Simulation summary

- oxygen-vacancy–nitrogen complex near the interface of an amorphous Al2O3 film on amorphous In3GaZn2O8, 5.2 Å into the amorphous Al2O3 from interface 1: DFT-HSE06 (remark: one site in one model; shallow levels aren't counted) equilibrium charge state for E_F = E_VBM of a-In3GaZn2O8 1 e, stable defect charge for the Fermi level at the bottom of the conduction band of amorphous In3GaZn2O8 -1 e
- O interstitial near the amorphous HfO2/amorphous In3GaZn2O8 interface, 2.8 Å into the amorphous HfO2 from interface 1, bonded to 3 Hf + 1 O at charge +2, bonded to 3 Hf at charge -2: TASK (remark: one site in one model; shallow levels aren't counted; includes a wider rearrangement of the stack; the defect moves or rebonds away from this site) equilibrium charge state for E_F = E_VBM of a-In3GaZn2O8 0.00 e, stable defect charge for the Fermi level at the bottom of the conduction band of amorphous In3GaZn2O8 -2 e